DFT results

transition-state theory on optB88-vdW//r2SCAN+rVV10 run on amorphous Al2O3 with 7.2×10¹⁴ OH/cm², reaction O-H* + Ru(EtCp)(dmpd) → O-Ru(EtCp)* + Hdmpd (Ru(EtCp)(dmpd) = (2,4-dimethylpentadienyl)(ethylcyclopentadienyl)ruthenium), 1.11 nm² supercell, gas pressure 10 Pa (remark: not checked against measurements; one patch of a glass that a learned potential made; the slab has a lower form) finished: activation energy from the local Arrhenius slope for gaseous product desorption at 250 °C = 1.03 eV, log10[k_des(product) (s⁻¹)] at 250 °C = 10.4
HSE06-D3(BJ)//r2SCAN+rVV10 run on amorphous TiO2 with 4.1×10¹⁴ OH/cm², bis(ethylcyclopentadienyl)ruthenium adsorbed on a full inhibitor layer of pyridine (bound by pyridine + H* → C5H6N*; 1.4 per nm²), 1.46 nm² supercell (remark: not checked against measurements; one patch of a glass that a learned potential made; the reference layer relaxed to a lower form) finished: molecular ΔE_ads (negative for binding) = -1.13 eV
RPBE on r2SCAN+rVV10 geometries run on one Sn atom on a free-standing trigonal-prismatic (1H) MoS2 monolayer with two adjacent S top-bottom pairs missing (remark: the same calculation in r2SCAN+rVV10 missed its lab check; a lower state that displaces an atom of the sheet isn't counted) finished: E_bind at the most favourable binding site, free-atom reference, positive when bound = 2.71 eV, energy relative to an adatom on the pristine sheet at its deepest site = -2.08 eV
B3LYP-D4/C-PCM with no outer waters run on aqueous species Ru(C7H5O2)(H2O)5²⁺, octahedral, doublet, ligand bound by 1 carboxyl O; ligand, in any protonation state: benzoate finished: distance from the most positive H to its bonded O atom = 0.975 angstrom, zero-point vibrational energy = 613.6 kJ/mol, coordination number of the Ru center = 6